crystal  space group  case  theory  result
Ni4Cu3Al7  No. 38  substitutional zinc on the nickel site (ZnNi) (site 3 of 4), 12.5% Zn  HSE06  N(E) within ~0.4 eV of EF 0.202 states/eV per atom
ordered W0.5Mo0.5S0.5Se1.5  No. 11  freestanding sheet, 4 layers  r2SCAN+D3(BJ)  calculated smallest direct gap 1.547 eV